Compound, Space group, System, Method, Harmonic average of the effective mass of holes over crystal directions [mₑ], Maximum spin magnetic moment on a single atom [μ_B], Strain energy Es [meV/atom], Mean biaxial stress (tension positive) [GPa]
PbBiFeTiO6, Imm2, -1% (100) biaxial strain, r²SCAN, 0.529, 4.021, 1.980, -2.003